{"formula": "monoclinic zirconium(IV) oxide", "case": "point defect Fe_{Zr}, -1 charge state with 5 unpaired e⁻", "xc": "HSE", "nearest-neighbor Fe–O distance [Å]": 1.95, "k_stretch(Fe–O) for the nearest O [eV/Å²]": 4.2, "distance between Fe and its 2nd closest neighboring O atom [Å]": 1.97, "radial Fe–O force constant kr (2nd closest neighbouring O atom) [eV/Å²]": 3.6, "separation between iron and its 3rd closest neighbouring oxygen atom [Å]": 2.05, "Fe–O stretching force constant for the 3rd nearest O atom [eV/Å²]": 2.1}